First-principles data

CHGNet 0.3.0 (machine-learned potential) predicts that Ir<sub>6</sub>WNb (#187) (+2% uniaxial strain along [0001]) has a strain energy per atom of 2.748 meV atom⁻¹ and a uniaxial stress (tension positive) of 2.874 GPa.